Compound, Case, Theory, Remark, Result
intact Al–O bond close to the Al2O3/In0.5Ga0.5As(110) interface, "1.8 Å into the amorphous Al2O3 from interface 1, the upper (110) face of In0.5Ga0.5As against Al2O3, total charge 0, reaction: Al-O + H2 → Al-H + H-O", RPBE, one path at one site in one model; may include a change elsewhere in the stack; not checked against measurements, energy of the reaction-path starting point relative to the neutral site and H2 at infinite separation 0.66 eV; energy of the reaction-path end point relative to the neutral site and H2 at infinite separation 1.62 eV
near-interface oxygen vacancy in a-ZrO2/a-Al2O3, "5.2 Å into the amorphous Al2O3 from interface 1, total charge 0, reaction: the O vacancy + H2 → 2 H on its cations", r2SCAN+rVV10, one path at one site in one model; not checked against measurements, energy of the reaction-path starting point relative to the neutral site and H2 at infinite separation 0.60 eV; transition-state energy relative to the isolated neutral site and gas-phase H2 1.13 eV; energy of the reaction-path end point relative to the neutral site and H2 at infinite separation -0.91 eV